compound & space group & theory & spin contribution to the V magnetic moment [μB] \\
\hline
Sr2(VO)3(SeO3)5 & Pnma & r²SCAN0 & 0.73 \\
D022 VAl₃ & I4/mmm & LAK & 0.00 \\
rock-salt VO & Fm-3m & rVV10 & 1.75 \\